Simulation summary

* wurtzite AlN with Sc on 25% of the cation sites, (0001) film at +2% biaxial strain, one quasi-random Al36Sc12N48 cell, single domain: DFT (r2SCAN) (remark: not checked against measurements) elastic constant C11 309 GPa, elastic constant C12 128 GPa, elastic constant C13 123 GPa, elastic constant C33 202 GPa, elastic constant C44 119 GPa